First-principles data

| compound | symmetry | case | method | remark | M<sub>tot</sub> per cell [Bohr magnetons] | max. atomic spin moment m<sub>s</sub> [Bohr magnetons] |
|---|---|---|---|---|---|---|
| rhombohedral In<sub>5</sub>Ga<sub>2</sub>As<sub>7</sub> | R3m | neutral point defect Vac<sub>Ga</sub> (site 2 of 2), 42-site supercell | r²SCAN+D3(BJ)-ATM | doubtful: the moment doesn't fit the electron count, so bands are partly filled on this k-mesh | 1.222 | 0.246 |
| monoclinic KTaO<sub>3</sub> | C2/m | neutral point defect Li<sub>i</sub>, 30-site supercell | GAM | - | 1 | 0.599 |